Formula; Symmetry; Functional; max. atomic moment [Bohr magnetons]; Magnetization [T]; Ferromagnetic stabilization energy relative to the lowest competing magnetic order [meV per magnetic atom]
Mn2Sc2SiF6; Fd-3m, no. 227; r2SCAN+U; 4.39; 0.66; 8